First-principles data

compound	symmetry	system	theory	remark	result
TaW2Mo5	I4/mmm, No. 139	-	PBEsol	-	average DOS within approximately ±0.4 eV of the Fermi level 0.488 states/eV per atom
6R-tantalum(IV) selenide	R3m, No. 160	Co(Ta) defect (site 2 of 2), 1 in 8	PBEsol	-	average DOS within approximately ±0.4 eV of the Fermi level 0.400 states/eV per atom
Sr3Ta2O7	I4/mmm, No. 139	tantalum-site vanadium, 1 in 4	HSE06	-	average DOS within approximately ±0.4 eV of the Fermi level 0.099 states/eV per atom; spin polarisation in the vicinity of the Fermi level -16.54 %; total magnetic moment per cell 3.166 Bohr magnetons; largest on-site spin moment 2.212 Bohr magnetons
Nb2VNi	Ama2	-	r²SCAN+rVV10	-	average DOS within approximately ±0.4 eV of the Fermi level 1.181 states/eV per atom; V3Ni–Nb3Ni mixing energy (Pm-3n endmembers as reference) 43.28 meV atom⁻¹
Mn4FeGe3	P-31m, No. 162	-	mBEEF	-	average DOS within approximately ±0.4 eV of the Fermi level 0.423 states/eV per atom; spin polarisation in the vicinity of the Fermi level -20.40 %; largest on-site spin moment 3.552 Bohr magnetons
Ti4NbGa3	I4/mcm, No. 140	-	HSE06	-	average DOS within approximately ±0.4 eV of the Fermi level 0.480 states/eV per atom; spin polarisation in the vicinity of the Fermi level 7.99 %; largest on-site spin moment 0.701 Bohr magnetons
Sc3Pd2	R-3, No. 148	-	OFR2	-	average DOS within approximately ±0.4 eV of the Fermi level 1.063 states/eV per atom
Rh4Ni	I4/mmm, No. 139	V(Rh)^{0} defect (next to 4 Ni and 8 Rh), 25-atom cell	HSE06	-	average DOS within approximately ±0.4 eV of the Fermi level 0.903 states/eV per atom
La2AuAl7	P4mm, No. 99	Ga(Al) defect (site 2 of 5), 1 in 28	HSE06	-	average DOS within approximately ±0.4 eV of the Fermi level 0.301 states/eV per atom
Mg4Zn3	R-3, No. 148	Li(Mg) defect (next to 8 Mg and 6 Zn), 1 in 16	EV93	-	average DOS within approximately ±0.4 eV of the Fermi level 0.297 states/eV per atom
WCo2Ni	P4/mmm, No. 123	Pd(Ni) defect, 1 in 8	rev-vdW-DF2	doubtful: the average over energy may be far from the value at the Fermi level itself, and can even change the other way	average DOS within approximately ±0.4 eV of the Fermi level 0.860 states/eV per atom
Ti3AuAl2	P4/mmm, No. 123	Ti(Au)^{0} defect, 24-atom cell	r²SCAN	-	average DOS within approximately ±0.4 eV of the Fermi level 0.955 states/eV per atom
SrSc2FeO6	R-3, No. 148	Ru(Fe) defect, 1 in 4	HSE12s	-	average DOS within approximately ±0.4 eV of the Fermi level 0.103 states/eV per atom; spin polarisation in the vicinity of the Fermi level 100 %; total magnetic moment per cell 16 Bohr magnetons; largest on-site spin moment 4.020 Bohr magnetons
ZrTa3C4	I4/mmm, No. 139	Zr(Ta)^{0} defect (site 2 of 2), 40-atom cell	WC	-	average DOS within approximately ±0.4 eV of the Fermi level 0.289 states/eV per atom
Au5In5Sn2Bi3	R3m	-	r²SCAN-L	-	average DOS within approximately ±0.4 eV of the Fermi level 0.415 states/eV per atom
Ca2Pd3AuAs4	P-4m2	neutral As vacancy (site 3 of 3), 40-atom cell	r²SCAN+SOC	-	average DOS within approximately ±0.4 eV of the Fermi level 0.411 states/eV per atom
CuTi2Sb3	P-4m2, No. 115	Sn(Sb) defect (5-fold site), 1 in 12	r²SCAN	-	average DOS within approximately ±0.4 eV of the Fermi level 0.686 states/eV per atom
Ba2Au6Tl5In	Pm	-	r²SCAN	-	average DOS within approximately ±0.4 eV of the Fermi level 0.379 states/eV per atom; BaAu3In3–BaAu3Tl3 mixing energy (Pmmn endmembers as reference) 0.813 meV atom⁻¹
TaAl	P63/mmc	neutral Ta-on-Al antisite, 36-atom cell	SCAN+rVV10	-	average DOS within approximately ±0.4 eV of the Fermi level 0.532 states/eV per atom
Mn4ZnGaC2	P-6m2, No. 187	V(Ga)^{0} defect, 32-atom cell	HISS	-	average DOS within approximately ±0.4 eV of the Fermi level 0.292 states/eV per atom; spin polarisation in the vicinity of the Fermi level -5.03 %; total magnetic moment per cell 48.6 Bohr magnetons; largest on-site spin moment 3.258 Bohr magnetons
ScAg3Zn8	P3m1, No. 156	-	PBEsol	-	average DOS within approximately ±0.4 eV of the Fermi level 0.355 states/eV per atom
AuCu4Sn3	Pmm2	Zn substituting for Au, 1 in 4	r²SCAN+SOC	-	average DOS within approximately ±0.4 eV of the Fermi level 0.369 states/eV per atom
Ni3AuInBi	P3m1	-	r²SCAN-L	-	average DOS within approximately ±0.4 eV of the Fermi level 0.563 states/eV per atom
BaYCuNiO5	P4mm, No. 99	O(i)^{0} defect, 36-atom cell	LDA	-	average DOS within approximately ±0.4 eV of the Fermi level 0.451 states/eV per atom